DFT results

SnSSe (P3m1), 2D form, number of layers: 3 by GLLB-SC -> theoretical lowest direct bandgap 1.802 eV
GeSiO4(001) slab (P21/c), 9.4-Å-thick slab by GGA-PBEsol -> theoretical lowest direct bandgap 2.555 eV
Li3LaCSe(11-20) slab (P3m1), 8.1-Å-thick slab by AM05 -> theoretical lowest direct bandgap 1.388 eV
InAl2AsSb2 (I-4m2) by LAK -> theoretical lowest direct bandgap 1.124 eV
HgSe(10-10) slab (P3221), 12.4-Å-thick slab by HSE06@PBE -> theoretical lowest direct bandgap 2.132 eV [measured: bulk HgSe (F-43m): band gap = 0.0 eV (zero-gap material)]
Al3PAs2 (I-4m2), (100) surface, 7.9 Å film by GGA-PBEsol -> theoretical lowest direct bandgap 1.554 eV
InGaS2 (R3m), 2D form, number of layers: 3 by HSE06@PBE -> theoretical lowest direct bandgap 1.859 eV
GaAl4Sb5(11-20) slab (R3m), 8.8-Å-thick slab by DFT-LDA -> theoretical lowest direct bandgap 1.171 eV [measured: Al0.8Ga0.2Sb (alloy, F-43m): band gap = 1.49 eV (300 K, cast ingot, p-type 8.6e17 to 2.8e18 cm-3, optical)]
AlGaAs2 (Cm) by HSE06@PBE -> theoretical lowest direct bandgap 1.733 eV
KAgBr2 (P-3m1), (10-10) surface, 3.7 Å film by HSE06@PBE -> theoretical lowest direct bandgap 3.712 eV
rhombohedral Al4C3 by HSE -> theoretical lowest direct bandgap 2.939 eV
Sr3P4 (Fdd2) by rSCAN -> theoretical lowest direct bandgap 1.246 eV